DFT results

Al2As3GaIn3P3 [Cm, no. 8] by GGA-PBE -> computed E_g^dir 0.729 eV